Na2PdH6 (Fm-3m); HSEsol; computed direct gap E$_g$^dir 4.63 eV; mass per unit volume 2.77 g/cm³; energy relative to the most stable decomposition products -6 meV per atom
Mg$_5$Sc$_2$O$_8$ (I4/mmm); HSE06; computed band gap 4.86 eV
In$_3$Se$_4$ (Fd$\bar{3}$m); r2SCAN; average volume per atom 27.7 Å³/atom
Sc$_2$Ta$_2$C$_3$N(001) surface (I4/mmm); r2SCAN; E$_{surf}$ 1.55 J m⁻²
LiAgS (R$\bar{3}$m); r2SCAN+D4; total magnetic moment per atom 0.00 μ_B/atom
AuAlSnTe$_4$ (I$\bar{4}$); r2SCAN; mass per unit volume 6.10 g/cm³; energy relative to the most stable decomposition products 23 meV per atom; cohesive energy of the solid 3.05 eV per atom
Si$_{19}$As$_6$H$_6$F$_4$ (P3); r2SCAN; high-frequency dielectric constant 6.98; frequency of the lowest Γ-point optical mode 42 cm^-1; maximum phonon frequency ω$_{max}$ at Γ (with NAC) 2230 cm^-1; dielectric factor 1/ε∞ − 1/ε0 in the Fröhlich coupling 0.0131
Ag$_3$TaSe$_2$S$_2$(110) surface (Pmn2$_1$); r2SCAN+rVV10; E$_{surf}$ 0.25 J m⁻²
Ca$_3$(AsO$_4$)$_2$ (tricalcium arsenate) (P2$_1$/c); r2SCAN; mass per unit volume 3.61 g/cm³; energy relative to the most stable decomposition products 17 meV per atom; cohesive energy of the solid 5.12 eV per atom [observed: Ca3(AsO4)2 (amorphous): density 3.62 g/cm³ (298 K)]
LiPdF$_5$ (C2/c); HSE06; computed band gap 2.28 eV
Sc$_2$MoB$_5$(170) surface (Cmcm); r2SCAN; electron work function 3.80 eV
ReSi$_2$ (rhenium disilicide) (P6$_2$22); r2SCAN; total magnetic moment per atom 0.00 μ_B/atom
Sr$_3$Ca$_6$Sn$_2$GeS$_{12}$ (P3m1); r2SCAN+rVV10; average volume per atom 24.3 Å³/atom
CaGa$_2$N$_2$ (R$\bar{3}$m); HSE06; valence band complexity factor N$_v$*K* from HSE06 2.4; HSE06 hole effective mass along the lightest direction 0.16 mₑ; largest eigenvalue of the HSE06 hole effective mass tensor 1.70 mₑ; min[E$_{VB1}$(k) − E$_{VB2}$(k)] for the top two valence bands near the VBM (HSE06) 1.14 eV; assured HSE06 complexity factor for holes 2.4; assured m*$_{DOS}$,h (HSE06) 0.74 mₑ
Hf$_5$OsGe$_3$(10$\bar{1}$0) surface (P6$_3$/mcm); PBEsol; E$_{surf}$ 1.32 J m⁻²
Li$_2$ZnGa (F$\bar{4}$3m); r2SCAN; average volume per atom 14.2 Å³/atom
Sc19Zr8N26 (Fm-3m); r2SCAN, for the best-conducting or the mean polarisation; lowest plasmon energy ħω_p (highest-conductivity or averaged polarization) 2.08 eV
Sc2Se3 (Fddd); r2SCAN; elastic shear modulus 35 GPa; tensile modulus 86 GPa
Pb$_2$WO$_5$(20$\bar{1}$) surface (C2/m); r2SCAN+U; E$_{surf}$ 0.38 J m⁻²
SrZn$_2$P$_2$ (P$\bar{3}$m1), temperature: 300, mass of: Sr, mass: 40.1; Boltzmann equation in PET-MAD, on a structure that the potential relaxed and DFT didn't, with Sr's mass set to 40.1; κ$_C$/(κ$_P$ + κ$_C$) at room temperature (MLIP-based phonon BTE, mass substitution on one element) 1.67 %; four-phonon scattering fraction for heat-carrying phonons at room temperature (BTE, MLIP, one element's mass changed) 6.6 %; mean free path above which phonons carry half of the heat at room temperature (Boltzmann transport equation, machine-learned potential, altered mass for one element) 45.5 nm; lattice thermal conductivity along the a axis at room temperature from the Boltzmann transport equation using a machine learning interatomic potential, with the mass of one element altered 7.22 W/(m K); BTE-calculated LTC along the b axis at room temperature using a machine-learned force field with one element assigned a different mass 7.22 W/(m K); κ$_{lat}$,c (300 K, BTE, ML potential, mass substitution on one element) 5.61 W/(m K)
BaRe$_4$Si$_4$ (I4/m); Meep, on r2SCAN; photomask dense-line image contrast 95.1 %; best focus (BF) difference between two pitches on the photomask 6.3 nm
Ruddlesden-Popper Ba$_2$ZrO$_4$; r2SCAN; r2SCAN phonon thermal conductivity in the a direction at room temperature from Boltzmann transport theory 3.95 W/(m K); b-axis κ$_l$ at room temperature obtained by solving the BTE with the r²SCAN functional 3.95 W/(m K); lattice thermal conductivity κ$_L$ in the c direction at room temperature from the phonon BTE with the r2SCAN functional 2.95 W/(m K); phonon MFP at 50% of cumulative κ$_L$ at room temperature from the Boltzmann transport equation with r2SCAN 11.0 nm; r2SCAN-BTE orientationally averaged lattice thermal conductivity at room temperature in the isotopically pure limit 3.63 W/(m K); four-phonon contribution to the total scattering rate of heat-carrying phonons at room temperature (BTE, r2SCAN) 18.2 %
KLa2Mn2O7 (I4/mmm); r2SCAN; bulk elastic modulus 164 GPa
Pb$_4$LaAgSe$_6$ (I4$_1$/amd); r2SCAN+rVV10; E$_{form}$ -0.91 eV per atom